Calculated properties

PBE run on Pb2MgSeTe2(110) surface in I4mm, 9.4 Å thick layer finished: valence band maximum below the vacuum level = 4.51 eV
HSE06 run on wurtzite cuprous chloride(11-20) surface in P63mc, 9.3 Å thick layer finished: valence band maximum below the vacuum level = 6.38 eV
r²SCAN run on α-PbO in P4/nmm, sheet, 2 layers finished: valence band maximum below the vacuum level = 4.47 eV
HSE06 run on YAl2N3 in Cmc21, (110) surface, 10.0 Å film finished: valence band maximum below the vacuum level = 4.45 eV
PBE0@PBE run on MgO in Fm-3m, (110) surface, 19.3 Å film finished: valence band maximum below the vacuum level = 6.38 eV; vs measured: MgO (Fm-3m): ionisation energy = 9.1 eV (UPS)
HSE06@PBE run on Cd3HgCl5Br3 in Cm, 2D sheet, 2L (remark: doubtful) finished: valence band maximum below the vacuum level = 8.20 eV
LDA run on ordered Ge0.5Si0.5O2(110) surface in I41md, 6.5 Å thick layer finished: valence band maximum below the vacuum level = 8.77 eV
LDA run on SrCdSnH2(11-20) surface in P3m1, 9.5 Å thick layer finished: valence band maximum below the vacuum level = 4.53 eV
HSE06@PBE run on PbSnS2, 2D sheet (remark: doubtful) finished: valence band maximum below the vacuum level = 4.24 eV
r²SCAN run on 4H-germanium(0001) surface, 13.1 Å thick hydrogen-passivated film finished: valence band maximum below the vacuum level = 4.50 eV
r²SCAN run on Na2SeO4 in Fddd, (010) surface, 12.9 Å film finished: valence band maximum below the vacuum level = 7.36 eV
revPBE run on ordered CdSe0.5Te0.5(11-20) surface in P3m1, 9.1 Å thick layer finished: valence band maximum below the vacuum level = 5.51 eV